Calculated properties

Formula  System  Method  Smallest WBI between Sn and coordinated OH⁻  Largest Sn–O(hydroxo) Wiberg bond index  Wiberg bond index (WBI) of the Sn–water bond
water-solvated [Sn(OH)4(H2O)2] complex  S = 0 state in a distorted octahedral environment  ωB97M-V/SMD//B3LYP-D4 with no outer waters  0.59  0.61  0.26